DFT results

Q: What does r²SCAN ΔSCF on r²SCAN+rVV10 geometries give for a surface O atom (bonded to 2 Zr, and to C of the adsorbate; 0.6 Å below the adsorbate-free surface's top heavy atom) beside intact adsorbed CF3COOH on hydroxylated m-ZrO2(-111) slab with 4.5 bridge-bonded OH per nm² of surface (adsorbed at an areal density of 0.75/nm²) (remark: its lab check passed, but had no case like this; at best metastable, as a reacted form is lower; a bond of the surface opens)?
A: The EB(O 1s) (adsorbate-free surface E_vac = 0, calibrated to one experimental line) is 536.41 eV, the O 1s CLS relative to the substrate component is 1.75 eV, the initial-state contribution to the O 1s core-level shift relative to the substrate peak is 1.10 eV and the final-state contribution to the O 1s core-level shift relative to the substrate peak is 0.65 eV.

Task: estimate the DFT (PBEsol) result for the band of the symmetric C-H stretch of CH3 bonded to C (one mode per cell) at the reacting site after the step O-H* + ZnEt2 → O-ZnEt* + C2H6 on hydroxylated monoclinic HfO2(-111), with 2.3 terminal OH and 2.3 bridging OH per nm² (1.3 nm² cell) (remark: not checked against measurements; the product may have lower forms).
Answer: per-cell infrared absorption intensity for light polarized normal to the surface 0.8 km/mol

Task: estimate the r2SCAN meta-GGA result for a Ga atom (neighbours O at 1.90, 1.93 and 1.99 Å; H at 1.51 Å; nearest metal Ga at 2.94 Å; 1.51 Å from the defect) at an O vacancy holding one H (charge +1; as H on metal; the missing O was bonded to 3 Ga; nearest metals Ga at 1.6 Å, Ga at 2.8 Å, Ga at 3.0 Å, Ga at 3.1 Å and Ga at 3.3 Å) in amorphous Ga2O3 (remark: not checked against measurements; a learned potential made the glass; without the cell's charged background, about 0.2 eV higher per unit of positive charge; with the core hole its sign may differ).
Answer: Ga 1s binding energy shift in the initial-state approximation, relative to the Ga mean in the pristine film 0.44 eV and initial-state gallium 1s core-electron binding energy minus that of the same atom without the defect 0.17 eV

Task: estimate the rev-vdW-DF2 result for the band of the C-C stretch of CH3 bonded to C (one mode per cell) at the reacting site after the step O-H* + ZnEt2 → O-ZnEt* + C2H6 on amorphous InGaZnO4 slab bearing 6.9 OH per square nanometer of surface (in-plane cell area of 1.2 nm²) (remark: not checked against measurements; one small patch, and a learned potential made the glass; the product may have lower forms).
Answer: per-cell infrared absorption intensity for light polarized normal to the surface 0.0 km/mol

Q: What does TASK on r²SCAN+rVV10 geometries give for a slab of Pca2_1 Hf0.5Zr0.5O2(111) in contact on both sides with the (111) surface of short-circuited iridium electrodes (6 cation planes thick, ordered alloy, fcc Ir strained to fit the film, abrupt single-domain model, polarization counted from cubic fluorite, with 1 O removed for each outermost cation at its top interface, at the bottom electrode) (remark: the same calculation in r2SCAN+rVV10 missed its lab check; includes any change in the interface's bonding)?
A: The switching-induced shift of the electron injection barrier (P away from minus toward the electrode) is -0.23 eV.

Task: estimate the HSE06 hybrid DFT result for a Rh atom occupying a Ce lattice site (Rh_{Ce}) in fluorite ceria (remark: less sure for a partly filled d or f shell; r2SCAN misplaces the host's 4f levels; the host's gap may be too narrow).
Answer: ε(0/-1) − Ev 1.90 eV, Ec − ε(0/-1) 1.73 eV, ε(-1/-2) − Ev 2.28 eV, Ec − ε(-1/-2) 1.35 eV, ε(-2/-3) − Ev 2.91 eV and Ec − ε(-2/-3) 0.71 eV

Task: estimate the LAK on r²SCAN geometries result for an O atom (bonded to 1 In and 2 Ga; 2.56 Å from the defect) at an O vacancy (charge 0; the missing O was bonded to 2 In and 2 Ga; nearest metals Ga at 1.0 Å, Ga at 2.2 Å, In at 2.2 Å, In at 2.8 Å and Ga at 3.2 Å) in amorphous indium gallium oxide with an atomic In:Ga ratio of 1:5 (remark: such values missed their lab check; a learned potential made the glass).
Answer: ¹⁷O QCC (C_Q) 5.18 MHz

Task: estimate the ωB97M-V/SMD//B3LYP-D4 with no outer waters result for the aqueous species Co(C9H6NO)(H2O)4⁺ (octahedral, quartet, ligand bound by 1 phenolic O and 1 ring N; ligand, in any protonation state: 8-hydroxyquinolinate).
Answer: Wiberg bond order from cobalt to the ligand's phenolic O 0.23, Wiberg bond order of the Co–N(ring) bond 0.21 and Wiberg bond order between Co and coordinated water 0.14